Calculated properties

Compound; Case; Theory; Remark; Result
cluster of 3 Nb atoms on Mo(110) precovered with 0.5 ML of O at threefold sites in a (2×1) pattern; lowest form found, including any reaction with the surface; r2SCAN+rVV10; it reacts with the surface, and a lower structure may well be missing; "shortest Nb-Nb distance within the cluster 2.98 Å; shortest distance to a surface O atom 1.89 Å; net Bader charge on the cluster 4.29 e; net Hirshfeld spin moment on the cluster 0.0 μB; adhesion energy against the free cluster frozen in this shape (positive if bound) 17.50 eV"
TiC(100)-supported Nb_3 cluster (bare support); lowest flat-lying form; r2SCAN+rVV10; -; "shortest Nb-Nb distance within the cluster 2.63 Å; shortest distance to a surface C atom 2.10 Å; net Bader charge on the cluster 2.07 e; net Hirshfeld spin moment on the cluster 0.2 μB; adhesion energy against the free cluster frozen in this shape (positive if bound) 9.80 eV"
a 5-atom Nb cluster on bare β-Si3N4(0001); lowest heaped or upright form; r2SCAN+rVV10; "an atom lies within the surface; the surface is metastable, as it has a lower form"; "shortest Nb-Nb distance within the cluster 2.34 Å; shortest distance to a surface N atom 2.01 Å; net Bader charge on the cluster 5.07 e; net Hirshfeld spin moment on the cluster 1.6 μB; adhesion energy against the free cluster frozen in this shape (positive if bound) 23.38 eV"